Simulation summary

According to r2SCAN with spin-orbit coupling, In$_2$Se$_2$S in R3m, No. 160 has a spin splitting at the top of the valence band with the r2SCAN meta-GGA of 0.000 meV, a linear-in-k spin-splitting parameter of the valence band edge from r²SCAN of 0.00 eV Å, a r2SCAN Rashba fraction of the VBM spin texture of 0.00 %, a spin splitting at the bottom of the conduction band with the r2SCAN meta-GGA of 0.000 meV and a CBM k-linear spin-splitting strength (r2SCAN+SOC) of 0.09 eV Å.
At the r2SCAN with spin-orbit coupling level, LaBi$_5$O$_9$ in Cm, No. 8 shows a spin splitting at the top of the valence band with the r2SCAN meta-GGA of 1 meV, a spin splitting at the bottom of the conduction band with the r2SCAN meta-GGA of 45 meV, a CBM k-linear spin-splitting strength (r2SCAN+SOC) of 0.21 eV Å, a Rashba contribution to the spin texture at the conduction band edge (r2SCAN) of 61 % and a r²SCAN single-axis weight of the spin polarisation at the bottom of the conduction band of 78 %.